First-principles data

Compound & Symmetry & System & Theory & Remark & Ionisation energy by HSE06 at the most stable face [eV] & Electron affinity by HSE06 [eV] \\
\hline
CaIn(OH)S2(0001) surface & No. 166 & - & HSE06, as a correction to r2SCAN+rVV10 & - & 7.64 & 4.67 \\
NaLi10Ca4NbSi4S20(001) surface & No. 5 & - & HSE06, as a correction to r2SCAN+rVV10 & a learned potential puts a cut that couldn't be used 0.07 J/m² lower & 7.12 & 4.73 \\
Cs4Rb6K4Si4Te3F24(0001) surface & No. 166 & - & HSE06, as a correction to r2SCAN & about 0.5 eV more on a face of like energy & 3.00 & 0.04 \\
half-Heusler ScPtSb(110) surface & No. 216 & - & HSE06, as a correction to r2SCAN+rVV10 & - & 4.06 & 3.10 \\
LaAcGaN3(010) surface & No. 15 & - & HSE06, as a correction to r2SCAN+rVV10 & about 1.3 eV more on a face of like energy & 2.52 & -0.14 \\
KDyO2(10-14) surface & No. 166 & - & HSE06, as a correction to r2SCAN & 4f levels left out & 4.97 & -0.56 \\
Sr3Sc2O5Cl2(001) surface & No. 139 & - & HSE06, with the vacuum from r2SCAN & - & 6.71 & 0.93 \\
Al2GeS4 & P31m & (0001) surface & HSE06, as a correction to r2SCAN+rVV10 & from the mean of two unlike faces & 5.02 & 3.19 \\